1. hexagonal Zn2PI (space group P-6m2), external pressure of 0.5 GPa: revPBE V/N 22.3 Å^3/atom
2. tetragonal AlRh2 (space group I4/mmm): GGA-PBEsol V/N 13.5 Å^3/atom